First-principles data

1. trigonal ordered Mg0.5Zn0.5O in #156, neutral Mg monovacancy, 36-atom cell: DFT-PBEsol net μ_spin per cell 2 μB, maximum spin magnetic moment on a single atom 0.260 μB